amorphous Ta2O5 with 4.7 OH per nm², reaction Ru(tmm)(CO)3 → Ru(tmm)(CO)2* + CO (Ru(tmm)(CO)3 = tricarbonyl(trimethylenemethane)ruthenium) at a full inhibitor layer of acetic acid (bound by AcOH + OH* → C2H3O2* + H2O; 3.9 per nm²), 1.27 nm² cell, gas at 10 Pa / transition-state theory on ωB97M-V//r2SCAN+rVV10 (remark: not checked against measurements; an unconfirmed saddle; one patch of a glass that a learned potential made; the reference layer relaxed to a lower form; the separated products may be too high; the slab has a lower form; with estimated vibrations) / log10(r_net / s⁻¹) per site at 150 °C, competing reactions neglected: -8.4 / log10(r_net / s⁻¹) per site at 250 °C, competing reactions neglected: -6.9 / log10(r_net / s⁻¹) per site at 350 °C, competing reactions neglected: -5.8
amorphous InGaZnO4 cooled from the melt at 3 K/ps, O atom (bonded to 3 In; 3.20 Å from the defect) at an O vacancy (charge 0; the missing O was bonded to 1 In and 2 Ga; nearest metals Ga at 1.5 Å, Ga at 1.7 Å, In at 2.4 Å, In at 3.2 Å and Ga at 3.6 Å) / r2SCAN (remark: such values missed their lab check; a learned potential made the glass) / electric quadrupole coupling constant C_Q of the O-17 nucleus: 4.60 MHz / EFG asymmetry parameter η: 0.27